Task: estimate the transition-state theory on r²SCAN+rVV10 result for the reaction Hf-O + CH3OH → Hf-OCH3 + H-O of one molecule with one Hf-O bond in HfSiO$_{4}$ (amorphous) (local geometry of one 2 Å bond selected for an energetically low transition state: target Hf linked to 6 O, outgoing O to 1 Si and 1 Hf at 164° relative to the reacting bond) (remark: not checked against measurements; a learned potential made the glass; other bonds change too; the search is unsure in glasses with a metal; includes the molecule's move from another atom, where it may react more easily; no tunnelling or back reaction).
Answer: decadic logarithm of the rate coefficient in s⁻¹ for a molecule in the site neighbouring the bond at 400 °C 11.1 and decadic logarithm of the rate coefficient in s⁻¹ for a molecule in the site neighbouring the bond at 900 °C 12.0

Task: estimate the DFT (r2SCAN) result for C on O's site near the interface of amorphous Al2O3 on β-Ga2O3(-201) (at a depth of 0.8 Å inside the β-Ga$_{2}$O$_{3}$, measured from interface 1) (remark: one site in one model; includes a wider rearrangement of the stack; the same calculation in HSE06 missed its lab check).
Answer: Fermi-level position of the +4/0 charge-state crossover above the β-Ga$_{2}$O$_{3}$ VBM 1.93 eV

Q: What does DFT (r2SCAN) give for Cu diffusing interstitially in sinoite (disilicon dinitride oxide) (path: the lowest for long-range travel along one line, charge 0) (remark: the supercell may bias an open shell's anisotropy; not checked against measurements)?
A: The lowest principal value of the elastic dipole difference, saddle point minus orientation-averaged ground state (positive = expansive) is -2.2 eV, the ΔP$_{2}$ (ΔP$_{1}$ ≤ ΔP$_{2}$ ≤ ΔP$_{3}$), principal values of the saddle-point elastic dipole minus the orientation-averaged ground-state dipole, positive = expansive is 2.0 eV and the max. principal value of the migration dipole tensor, transition state minus orientational average of the ground state (> 0 for expansion) is 2.5 eV.

Task: estimate the transition-state theory on r²SCAN+rVV10 result for the reaction Si2H6(g) → SiH3* + SiH3* (dissociative adsorption; SiH3 goes to the Al atom and SiH3 to the As atom) at two bonded surface atoms (bare Al and bare As) on bare AlAs (110) surface (A$_{cell}$ = 1.36 nm²) (remark: this method missed its lab check on barriers).
Answer: log10 of the pseudo-first-order rate constant (s⁻¹) for reaction of a free site with the gas at 1 Torr and 400 °C -3.0, log10 of the pseudo-first-order rate constant (s⁻¹) for reaction of a free site with the gas at 1 Torr and 550 °C -2.1, log10 of the pseudo-first-order rate constant (s⁻¹) for reaction of a free site with the gas at 1 Torr and 700 °C -1.5, log10 surface reaction rate constant (s⁻¹, from the adsorbed state, 400 °C) 2.6, log10 surface reaction rate constant (s⁻¹, from the adsorbed state, 550 °C) 4.5 and log10 surface reaction rate constant (s⁻¹, from the adsorbed state, 700 °C) 5.7

Task: estimate the HISS result for interstitial-type Ga defect near the boundary of non-crystalline Al$_{2}$O$_{3}$ on non-crystalline InGaZn$_{4}$O$_{7}$ (4.6 Å inside a-Al$_{2}$O$_{3}$ from interface 2, O coordination number 4 (q = +3) and 1 (q = +1)) (remark: one site in one model; shallow levels aren't counted; includes a wider rearrangement of the stack; the defect moves or rebonds away from this site; its depth differs with its charge).
Answer: charge state stable throughout the band gap of amorphous InGaZn$_{4}$O$_{7}$ 3 e

Task: estimate the optB88-vdW//rev-vdW-DF2 result for atomic O adsorbed on Ir(111) precovered with 2.5 Me-amd per nm² (1.61 nm² cell, Me-amd: N,N'-dimethylacetamidinate) (remark: the same calculation in rev-vdW-DF2 missed its lab check on clean surfaces).
Answer: energy of formation from H$_{2}$O(g) and H$_{2}$(g) 0.35 eV

Q: What does hybrid DFT (HSE06) give for an O vacancy with added F near the Si$_{4}$O$_{5}$N$_{2}$/Si(001) interface (distance from interface 1 into the amorphous Si$_{4}$O$_{5}$N$_{2}$: 4.7 Å) (remark: one site in one model; the defect moves or rebonds away from this site; its rebonding leaves an atom further out short of a bond; not checked against measurements)?
A: The E$_{bind}$ of F (isolated-atom reference, positive = stable against loss of the atom), same charge +1 with and without the atom is 5.91 eV and the energy required to remove F as a free atom with E$_{F}$ at the top of the Si valence band is 5.91 eV.

Q: What does rev-vdW-DF2 give for the surface reaction CH$_{3}$CH* + O* ⟶ CH$_{2}$CH* + OH* on the Rh(100) slab (remark: not checked against measurements)?
A: The reaction energy for separately adsorbed reactants and products is -0.34 eV.

Q: What does PW6B95-D3(BJ)//ωB97X-D3(BJ) give for the reaction of Ti(CH$_{3}$O)$_{2}$I$_{2}$ with CH$_{3}$OH to form Ti(CH$_{3}$O)$_{3}$I and HI in the gas phase (remark: the same calculation in ωB97M-V missed its lab check on activation energies; the saddle lies below the separated products)?
A: The enthalpy of activation at 298 K (singlet pathway, from separated reactants) is 1.8 kJ mol⁻¹.

Task: estimate the LAK on r²SCAN geometries result for a Zn atom (bonded to 4 O; 2.87 Å from the defect) at interstitial H (charge -1; as H on metal; nearest metals Zn at 1.6 Å, Zn at 1.6 Å, Zn at 2.8 Å, Zn at 2.9 Å and Zn at 3.2 Å) in amorphous ternary oxide containing gallium and zinc in a mole ratio of 1 to 5 (remark: such values missed their lab check; a learned potential made the glass; usually not the lowest form at this charge; includes a lasting rearrangement of the glass).
Answer: ⁶⁷Zn quadrupolar coupling constant C_Q 15.6 MHz

Task: estimate the hybrid DFT (HSE06) result for the Nb$_\text{Si}$ defect in zinc-blende Si$_{0.5}$Ge$_{0.5}$ (an ordered alloy, charge 0, spin 1/2, about D2d symmetry, nucleus: Si with 4 Ge at 2.39 to 2.40 Å, 7.85 Å from the atom with the most spin, mean of 8 alike) (remark: the isotropic part lacks core polarization).
Answer: eigenvalue of A(²⁹Si) closest to zero -0.56 MHz, ²⁹Si A-tensor principal component of second-largest magnitude -0.79 MHz and ²⁹Si principal hyperfine coupling constant of largest magnitude -0.85 MHz

Task: estimate the HSE06 on r²SCAN geometries result for an O atom (bonded to 4 In at 2.11 to 2.61 Å) in amorphous phase of In-Ga-Zn-O with 3:1:1 cation stoichiometry (defect-free, melt-quenched sample 7) (remark: such values missed their lab check; a learned potential made the glass).
Answer: ¹⁷O C_Q 4.13 MHz